Crystal; Symmetry; Functional; Remark; Result
ScCu₄Al; F4̄3m, no. 216; SCAN+rVV10; -; volume 13 Å³ per atom
Sc₂CoIn; Cmmm, no. 65; HSE06; doubtful: it relaxed to a cell whose proportions differ from the given one's by over 8%; "density of states within about 0.4 eV of the Fermi level 0.337 states/eV per atom; spin polarisation near the Fermi level 13.42 %; largest spin moment on one atom 1.851 μB"